r2SCAN+rVV10+SOC predicts that LaIn2N3 (P-3m1) has an average electron effective mass of 0.16 m_0. PBE predicts that MnSbO3 (C2/c) (alternating spin-up and spin-down (100) planes) has a net spin moment of 0.00 μB/atom.